First-principles data

| compound | space group | theory | result |
|---|---|---|---|
| Ca₂Pt₂Cu | C2/c | r2SCAN | Ca-site Vzz 2.98 ×10²¹ V/m²; Ca quadrupolar asymmetry parameter ηQ 0.59; magnitude of e²qQ/h at the Ca site 2.94 MHz; highest ν_NQR(Ca) 0.608 MHz; Cu-site Vzz -4.34 ×10²¹ V/m²; Cu quadrupolar asymmetry parameter ηQ 0.50 |
| LaMg₂Ni | Cmcm | r2SCAN | La-site Vzz -4.86 ×10²¹ V/m²; La quadrupolar asymmetry parameter ηQ 0.01; magnitude of e²qQ/h at the La site 24.2 MHz; highest ν_NQR(La) 5.19 MHz; Mg-site Vzz -0.60 ×10²¹ V/m²; Mg quadrupolar asymmetry parameter ηQ 0.90 |
| MgInTe2 | R-3m | r²SCAN+rVV10 | Mg-site Vzz 0.00 ×10²¹ V/m²; In-site Vzz -0.20 ×10²¹ V/m²; In quadrupolar asymmetry parameter ηQ 0.00; magnitude of e²qQ/h at the In site 3.70 MHz; highest ν_NQR(In) 0.617 MHz; Te-site Vzz 6.33 ×10²¹ V/m² |
| Ag₂CuPO₄ | P1 | r2SCAN | Cu-site Vzz 2.02 ×10²¹ V/m²; Cu quadrupolar asymmetry parameter ηQ 0.55; magnitude of e²qQ/h at the Cu site 10.7 MHz; highest ν_NQR(Cu) 5.64 MHz; P-site Vzz -1.40 ×10²¹ V/m²; P quadrupolar asymmetry parameter ηQ 0.99 |
| Tl₃NpSn₂Te₆ | C2/m | r²SCAN+rVV10 | Sn-site Vzz -1.49 ×10²¹ V/m²; Sn quadrupolar asymmetry parameter ηQ 0.39 |
| Rb₂KWCl₈ | P1̄ | r²SCAN+U+rVV10 | Rb-site Vzz 3.21 ×10²¹ V/m²; Rb quadrupolar asymmetry parameter ηQ 0.30; magnitude of e²qQ/h at the Rb site 10.3 MHz; highest ν_NQR(Rb) 5.25 MHz; K-site Vzz -4.43 ×10²¹ V/m²; K quadrupolar asymmetry parameter ηQ 0.46 |
| ordered SnTe₀.₇₅S₀.₂₅ | R3̄m | r²SCAN+rVV10 | S-site Vzz -3.98 ×10²¹ V/m²; S quadrupolar asymmetry parameter ηQ 0.00; magnitude of e²qQ/h at the S site 6.67 MHz; highest ν_NQR(S) 3.34 MHz |
| YZn₂ | Imma | r2SCAN | Y-site Vzz -3.64 ×10²¹ V/m²; Y quadrupolar asymmetry parameter ηQ 0.83; Zn-site Vzz 5.00 ×10²¹ V/m²; Zn quadrupolar asymmetry parameter ηQ 0.04; magnitude of e²qQ/h at the Zn site 14.7 MHz; highest ν_NQR(Zn) 4.42 MHz |